formula & space group & case & theory & remark & average outward breathing displacement of the defect's nearest neighbours [Å] & largest atomic shift in the host crystal [Å] \\
\hline
β-Si3N4 & - & point defect Va_Si⁰, 28-atom cell & PBE & - & 0.134 & 0.202 \\
beta-Ge3N4 & P63/m & neutral Ge vacancy, 28-atom cell & PBEsol & - & 0.013 & 0.259 \\
In2GaAlSb4 & P3m1, #156 & point defect Va_In⁰ (site 2 of 2), 32-atom cell & PBE & - & -0.396 & 0.436 \\
W2MoCrN4 & Cm & neutral N vacancy (next to 3 Cr and 3 W), 24-atom cell & PBEsol & doubtful & 0.002 & 0.103 \\
CdZnSe2 & R3m, #160 & point defect Cd_Zn⁰, under +2% of biaxial strain in the (0001) plane ({111} on the underlying cubic axes), 28-atom cell & PBEsol & - & 0.152 & 0.156 \\
wurtzite AlN & P6_3mc, #186 & point defect Va_N⁰, 48-atom cell & PBEsol & - & -0.019 & 0.083 \\
ScRuFe2O6 & R3 & neutral Fe vacancy (3-fold site), 40-atom cell & PBE & doubtful & 0.219 & 0.232 \\
Ga6AlAs6Sb & P1, #1 & point defect Va_Ga⁰ (site 2 of 6), 28-atom cell & PBEsol & - & -0.282 & 0.331 \\